Task: estimate the r2SCAN+rVV10 result for kermesite (Sb2OS2) (space group P-1) (at 300 K).
Answer: median v_g of heat-carrying phonons along the κ_max direction 1.8 km/s and κ-weighted median phonon lifetime for transport along the most conductive direction 7.2 ps

Task: estimate the HSE06 + spin-orbit coupling result for holes in Ge2Sb2Te5 (space group Cm).
Answer: maximum power factor divided by relaxation time at 600 K with a Seebeck coefficient magnitude of at least 100 μV/K 32 ×10¹⁰ W/(m K² s) and maximum power factor divided by relaxation time at 900 K with a Seebeck coefficient magnitude of at least 100 μV/K 54 ×10¹⁰ W/(m K² s)

Q: What does r2SCAN+U give for Cu2FeAlO4 (space group P-3m1) (T/K = 600)?
A: The κ_L is 12 W/m·K, the isotopically pure κ_ph is 12 W/m·K, the κ_lat (grain size 100 nm) is 8.0 W/m·K, the lattice contribution to the thermal diffusivity is 3.4 mm²/s, the volumetric heat capacity at constant volume is 3.60 MJ/(m³ K) and the heat-capacity-weighted phonon–phonon linewidth in per cent of frequency is 4.5.

Q: What does r2SCAN + spin-orbit coupling give for electrons in Nb2NiRuSn2 (space group I-42d) (remark: The undoped crystal's own electrons and holes change the coefficient by 10 μV/K or more up to 10¹⁹ per cm³ at 600 K and up to 10²⁰ at 900 K, and the second set's often at heavier doping and lower temperature too. Those values hang on the gap, and on giving electrons and holes the same relaxation time. HSE06 gives these bands a gap of 0.58 eV)?
A: The absolute Seebeck coefficient S(T = 600 K) at doping level N = 1e+18 cm⁻³ is -108 μV/K, the absolute Seebeck coefficient S(T = 600 K) at doping level N = 1e+19 cm⁻³ is -378 μV/K, the absolute Seebeck coefficient S(T = 600 K) at doping level N = 1e+20 cm⁻³ is -230 μV/K and the absolute Seebeck coefficient S(T = 600 K) at doping level N = 1e+21 cm⁻³ is -86 μV/K.